First-principles data

formula & case & method & remark & result \\
\hline
clean Au(111) & ordered monolayer of the phosphonic acid C6H7O3P (R-PO(OH)2 → RPO3H* + ½ H2, R = phenyl), 4.58 molecules per nm², 2 per cell & optB88-vdW on rev-vdW-DF2 geometries & not checked against measurements; without the herringbone reconstruction & reaction energy per molecule (from the uncoated surface and the gas, negative if favourable) -1.10 eV \\
Σ5 (001) twist grain boundary in fcc Ag & - & DFT-r2SCAN & not checked against measurements & work of separation 1.56 J/m² \\
Co_Hf point defect in suspended monolayer 1T-HfS₂ & - & DFT-HSE06 & a hybrid suits the metal reservoir poorly; not checked against measurements & formation energy when neutral (from hcp Co and hcp Hf) 5.59 eV \\
otherwise H-terminated Si₀.₅Ge₀.₅(001)-(2×1) & reaction Cl* + H* → HCl(g) (recombinative desorption) at neighbouring atoms of two dimers in one row (Si-Cl and Si-H), 2.46 nm² cell & rev-vdW-DF2//r2SCAN+rVV10 & not checked against measurements; one random arrangement of the alloy & reaction energy (to the separated products) 3.12 eV; reaction energy (to the adsorbed products, before desorption) 2.84 eV; desorption energy of the gaseous product 0.28 eV \\